Computed values

Task: estimate the DFT (PBEsol) result for Y3GaSe2 (Immm, No. 71) ((001)-plane biaxial strain: +2%).
Answer: N(E) within ~0.2 eV of EF 0.247 states/eV per atom, strain energy per atom 7.885 meV atom⁻¹ and avg. in-plane stress (+ = tension) 2.594 GPa

Q: What does r2SCAN meta-GGA give for PtNi5 (P4/mmm) (on the lattice of CoNi5)?
A: The N(E) within ~0.2 eV of EF is 1.227 states/eV per atom, the spin polarisation in the vicinity of the Fermi level is -74.79 % and the maximum atom-resolved spin moment is 0.790 μ_B.